Calculated properties

When Ru substituting for Ga in GaAl3P4 (P-43m) (an ordered alloy) is calculated with r²SCAN, the nearest-neighbor Ru-P distance (charge state +1) is 2.29 Å, the Ru displacement from the ideal lattice site, charge state +1 is 0.01 Å, the nearest-neighbor Ru-P distance (charge state 0) is 2.31 Å, the Ru displacement from the ideal lattice site, charge state 0 is 0.08 Å, the nearest-neighbor Ru-P distance (charge state -1) is 2.33 Å and the Ru displacement from the ideal lattice site, charge state -1 is 0.00 Å.
We ran DD-RSH-CAM on Ru on In's site in InAl3P4 (P-43m) (an ordered alloy) and found that its nearest-neighbor Ru-P distance (charge state -2) is 2.37 Å and its Ru displacement from the ideal lattice site, charge state -2 is 0.00 Å.